| Formula | Symmetry | Method | Remark | Alloy formation enthalpy from the Cmcm parent compounds SrAgAsO4 and SrAgPO4 [meV/atom] |
|---|---|---|---|---|
| Sr2Ag2AsPO8 | Amm2 | PBEsol+D3(BJ) | doubtful: it includes the strain energy of another functional's geometry | 3.466 |